According to r2SCAN, CaMgGa3 (Cmcm) has a hyperbolic window width of 0.00 eV and an average interband ε₂ between 800 and 2500 nm of 20. According to r2SCAN, Sc5MgPd6 (Immm) has a hyperbolic window width of 0.00 eV and an average interband ε₂ between 800 and 2500 nm of 22. According to r2SCAN, DyCuSn (P6_3/mmc) has a hyperbolic window width of 0.18 eV and an average interband ε₂ between 800 and 2500 nm of 29. At the r2SCAN level, SrGa3Al4 (P4/mmm) shows a hyperbolic window width of 0.00 eV and an average interband ε₂ between 800 and 2500 nm of 32. At the r2SCAN level, TiWP2 (P-3m1) shows a hyperbolic window width of 0.00 eV and an average interband ε₂ between 800 and 2500 nm of 35. At the r2SCAN level, Mg3RuRh2Sn3 (P-62m) shows a hyperbolic window width of 0.00 eV and an average interband ε₂ between 800 and 2500 nm of 31. At the r2SCAN level, Y2Cu3Ga (Fmmm) shows a hyperbolic window width of 0.00 eV and an average interband ε₂ between 800 and 2500 nm of 44. At the r2SCAN level, Nb6RuZn (I4/mmm) shows a hyperbolic window width of 0.00 eV and an average interband ε₂ between 800 and 2500 nm of 64. According to r2SCAN, Sc3AgAu2 (P-3m1) has a hyperbolic window width of 0.00 eV and an average interband ε₂ between 800 and 2500 nm of 19. According to r2SCAN, LaNi3Sn2 (P-62m) has a hyperbolic window width of 0.00 eV and an average interband ε₂ between 800 and 2500 nm of 39. According to r2SCAN, CuAg4In (P4/mmm) has a hyperbolic window width of 0.00 eV and an average interband ε₂ between 800 and 2500 nm of 15. At the r2SCAN+rVV10 level, NiPdTe6 (R-3) shows a hyperbolic window width of 0.00 eV and an average interband ε₂ between 800 and 2500 nm of 70. According to r2SCAN, ordered Sr0.5Ca0.5AuIn2 (Amm2) has a hyperbolic window width of 0.00 eV and an average interband ε₂ between 800 and 2500 nm of 33. According to r2SCAN, Sc5Mg2RuRh2 (P4/mbm) has a hyperbolic window width of 0.00 eV and an average interband ε₂ between 800 and 2500 nm of 51. At the r2SCAN+rVV10 level, LaMgSnBi (Pmmm) shows a hyperbolic window width of 0.00 eV and an average interband ε₂ between 800 and 2500 nm of 27. According to r2SCAN, La2RuIr3Ga4 (P-4m2) has a hyperbolic window width of 0.00 eV and an average interband ε₂ between 800 and 2500 nm of 34. According to r2SCAN, LaAuZn11 (C2/m) has a hyperbolic window width of 0.00 eV and an average interband ε₂ between 800 and 2500 nm of 54. According to r2SCAN, LaY2Pd4Ga2 (C2/m) has a hyperbolic window width of 0.00 eV and an average interband ε₂ between 800 and 2500 nm of 39. According to r2SCAN+rVV10, SrGeBi (Cmcm) has a hyperbolic window width of 0.00 eV and an average interband ε₂ between 800 and 2500 nm of 37. According to r2SCAN, SrMgAu2In (I-4m2) has a hyperbolic window width of 0.00 eV and an average interband ε₂ between 800 and 2500 nm of 33. According to r2SCAN, CaNiSiN (P4/nmm) has a hyperbolic window width of 0.00 eV and an average interband ε₂ between 800 and 2500 nm of 8.2. At the r2SCAN level, MgPdAl3 (Pnma) shows a hyperbolic window width of 0.00 eV and an average interband ε₂ between 800 and 2500 nm of 60. According to r2SCAN, AuSc3N2 (P63/mmc) has a hyperbolic window width of 0.00 eV and an average interband ε₂ between 800 and 2500 nm of 24. According to r2SCAN+rVV10, Ba2NiBiN (P4/mmm) has a hyperbolic window width of 1.67 eV and an average interband ε₂ between 800 and 2500 nm of 3.3.